Calculated properties

With PBEsol, we obtain for diffusion of the interstitial H along the (211) twin boundary in C11b MoSi2 (remark: not checked against measurements) a defect formation energy at the boundary minus that of the same defect in bulk MoSi$_2$ of -0.73 eV. Calculations on trigonal HfS$_2$ (space group P$\bar{3}$m1) (1T, uniaxial stress, tensile along [2$\bar{1}$$\bar{1}$0], other stress components fully relaxed) with r²SCAN+rVV10 yield a d(Hf–S) of the most stretched bond at tensile strain ε = 0% of 2.540 angstrom, a d(Hf–S) of the most stretched bond at tensile strain ε = 1% of 2.546 angstrom, a d(Hf–S) of the most stretched bond at tensile strain ε = 2.5% of 2.556 angstrom, a d(Hf–S) of the most stretched bond at tensile strain ε = 5% of 2.573 angstrom, a d(Hf–S) of the most stretched bond at tensile strain ε = 7.5% of 2.592 angstrom and a d(Hf–S) of the most stretched bond at tensile strain ε = 10% of 2.611 angstrom.